* InSe monolayer, free-standing, with one top-side Se point vacancy and one Mn atom, saddle-point geometry for through-sheet diffusion: r²SCAN+rVV10 sheet deformation energy 1.71 eV
* one Ta atom on free-standing monolayer 1H-MoS2 with one S vacancy in the upper face, at 4% biaxial tension, at the transition state for passing through: r²SCAN+rVV10 sheet deformation energy 5.91 eV
* Cs adatom on a free-standing 1T-ZrS₂ monolayer with a nearest-neighbour S divacancy across the layer, one vacancy in the top and one in the bottom face, saddle-point geometry for through-sheet diffusion: r²SCAN+rVV10 sheet deformation energy 2.15 eV
* Cs adatom on free-standing single-layer 1H-MoS₂ containing three empty S columns about one ring, saddle-point geometry for through-sheet diffusion: r²SCAN+rVV10 sheet deformation energy 2.91 eV
* one Co atom on free-standing monolayer 1T-PtS2 with two S vacancies, one in each face and as close as they can be, at the transition state for passing through: r²SCAN+rVV10 sheet deformation energy 1.30 eV
* one S atom on free-standing graphene with a single C vacancy whose 3 rim atoms are replaced by N, translocation transition state: r²SCAN+rVV10 (remark: bonds of the sheet break open) deformation energy E_def of the sheet 3.98 eV, net spin magnetic moment μs 1 μ_B
* one Ne atom on free-standing graphene with a four-atom hole (one C and its three neighbours), translocation transition state: r²SCAN+rVV10 deformation energy E_def of the sheet 0.11 eV